Computed values

[r2SCAN] In2GaAlP2As2 (C2): volume = 24.1 Å³/atom